Simulation summary

r2SCAN+rVV10 predicts that barium zincate (101̄0) with a molybdenum disilicide (101) overlayer (remark: this method failed a lab check: work of separation) has a work of separation of 2.47 J/m².

r2SCAN+rVV10 predicts that silica(101) [I4̄2d] with a copper(111) overlayer (remark: this method failed a lab check: work of separation) has a work of separation of 0.886 J/m².

r2SCAN+rVV10 predicts that ruthenium(0001) with a SrHg(111) overlayer, lattice match 2 has a work of separation of 2.32 J/m², a shortest distance across of 2.71 Å and a contact potential of -2.11 eV.

r2SCAN+rVV10 gives AlWO₄(201̄) with a scandium trialuminide (110) overlayer (remark: this method failed a lab check: work of separation) a work of separation of 1.90 J/m².

r2SCAN+rVV10 predicts that magnesium phosphide (100) with a CdZnTe₂(001) [zincblende (100)] overlayer has a work of separation of 0.795 J/m², a shortest distance across of 2.31 Å and an interface dipole of 1.08 eV.

r2SCAN+rVV10 gives ZrRu(111) with a Ti₂AlC(0001) overlayer a work of separation of 4.57 J/m², a shortest distance across of 2.37 Å and a contact potential of 0.698 eV.

r2SCAN+rVV10 gives Ta₄N₅(100) with an indium(110) overlayer, lattice match 4 a work of separation of 1.55 J/m², a shortest distance across of 2.45 Å and a contact potential of 0.604 eV.

r2SCAN+rVV10 gives tantalum oxynitride (111) with a Ba₃As₂O₈(011̄2) overlayer a work of separation of 0.959 J/m², a shortest distance across of 2.09 Å and an interface dipole of -1.77 eV.